First-principles data

Ag2 Cs1 Fr1 Te2 (#164)
functional: HSE
V/N: 38.9 Å³/atom

Cd1 Pb1 Se2 (#166), uniaxially strained by -1% along [0001]
functional: PET-MAD-S 1.6 (machine-learned potential)
V/N: 26.0 Å³/atom

LuCoPO (P4/nmm), -1.5% biaxial strain in the (001) plane
functional: GGA-PBEsol
V/N: 13.2 Å³/atom

HfZrSeTe3 (Cm)
functional: optB88-vdW
V/N: 30.5 Å³/atom

Al1 Ga1 Sb2 (#156), uniaxially strained by -1% along [0001]
functional: GGA-PBEsol
V/N: 28.6 Å³/atom

Al2 Ga1 In1 N6 Sc2 (#6)
functional: SevenNet-l3i5 (machine-learned potential)
V/N: 10.5 Å³/atom

Cs5AgO2Te (P4/mmm)
functional: r2SCAN+D4
V/N: 38.8 Å³/atom

Ru1 Ti3 (#71)
functional: BEEF-vdW
V/N: 15.8 Å³/atom

Al1 Ca1 Cu2 S4 (#121)
functional: r²SCAN
V/N: 18.8 Å³/atom

Ni3 Rh1 Zr8 (#89)
functional: r²SCAN
V/N: 18.6 Å³/atom

K4HCl2Br (P2/m)
functional: GGA-PBEsol
V/N: 30.3 Å³/atom

K1 Mg2 Rb1 Sb2 (#99)
functional: PBEsol+D3(BJ)
V/N: 30.1 Å³/atom

Cu2HgZrSe2Te2 (Fmm2)
functional: r²SCAN
V/N: 27.3 Å³/atom

RbK2Ag3Sb2 (R-3m)
functional: PET-OMat-S+D3(BJ) (machine-learned potential)
V/N: 30.4 Å³/atom

Be1 F1 H1 (#24), under biaxial strain of -3% in the (100) plane
functional: PET-MAD-S 1.6 (machine-learned potential)
V/N: 9.9 Å³/atom

As1 Li1 Sn1 (#166), under biaxial strain of -3% in the (10-10) plane
functional: SOGGA
V/N: 20.6 Å³/atom